Simulation summary

Task: estimate the HISS result for UGeSe [I4/mmm] (+1.5% [001] uniaxial strain).
Answer: computed VBM–CBM gap 0.00 eV

Q: What does r2SCAN0 give for CsRbZnH4 [Cmcm]?
A: The computed VBM–CBM gap is 3.49 eV.

Task: estimate the HSE06 result for Ir7Cd [Fm-3m].
Answer: computed VBM–CBM gap 0.00 eV

Q: What does HSE06 give for CaBePH [P3m1]?
A: The computed VBM–CBM gap is 1.81 eV.

Q: What does r2SCAN give for Nd2CoO4 [I4/mmm]?
A: The computed VBM–CBM gap is 0.00 eV.

Task: estimate the PBEsol result for NdGa2Sb [P4/mmm].
Answer: computed VBM–CBM gap 0.00 eV

Task: estimate the TASK result for cubic germanium telluride (remark: doubtful: the gap is so narrow that the bands may be crossed or inverted).
Answer: computed VBM–CBM gap 0.12 eV
When GeTe (amorphous) is measured, the optical gap is 0.7 eV (298 K, Tauc gap).

Task: estimate the HSE06 result for hexagonal chromium disilicide (+1% [11-20] uniaxial strain).
Answer: computed VBM–CBM gap 1.39 eV
When unstrained CrSi2 (C40, P6222) is measured, the band gap is 0.35 eV (single crystal).